We ran PBEsol on Li4PCl (R-3m) (+1% biaxial strain in the (0001) plane) and found that its volume is 18.3 Å³/atom.

We ran SCAN on BaMn2O6Sr (#187) (ferromagnetic configuration) (remark: doubtful: it includes the strain energy of another functional's geometry) and found that its formation energy is -2.66 eV/atom.

We ran r2SCAN on Br6K2Se (#225) (uniaxially strained by +2% along [111], zero transverse strain) and found that its mean distance to the nearest neighbour is 2.833 Å, its shortest distance from Br to its first shell of neighbours is 2.583 Å and its longest distance from Br to its first shell of neighbours is 2.583 Å.

We ran PBE on an ultrathin sheet of STeW (-1% equibiaxial in-plane strain) (remark: doubtful) and found that its electron affinity is 3.01 eV.

When In2AsSb (P3m1) is calculated with r2SCAN, the volume is 31.8 Å³/atom.

We ran LDA on CoSnSb2 (R3m) and found that its formation energy is 0.34 eV/atom.

When BiNO2Sr (#140) is calculated with PBEsol (remark: doubtful), the density of states within about 0.2 eV of the Fermi level is 0.378 states/eV per atom.

We ran PBEsol on Cu2Si4TaY (#99) (biaxially strained by +0.8% in the (110) plane) and found that its calculated band gap is 0.00 eV.

When Pb4SSe2Te (Pm) is calculated with rev-vdW-DF2 (remark: doubtful: the gap is so narrow that the bands may be inverted), the hole mass (harmonic mean over directions) is 0.163 m_e.

When Ge2N8Si3Sn (#6) (biaxially strained by -1.2% in the (010) plane) is calculated with PBE, the lowest optical phonon at the zone centre (negative if imaginary) is 91.12 cm⁻¹, the mean electronic relative permittivity is 5.030 and the long-wavelength refractive index (mean over directions) is 2.243.

We ran PBEsol on C2N3V5 (#166) (pressure: 8 GPa) and found that its volume is 8.4 Å³/atom.

When GaIn6Sb (#187) is calculated with PBE, the lattice constant a is 6.660 Å, the lattice constant c is 5.609 Å, the density is 6.786 g/cm³ and the mean distance to the nearest neighbour is 3.310 Å.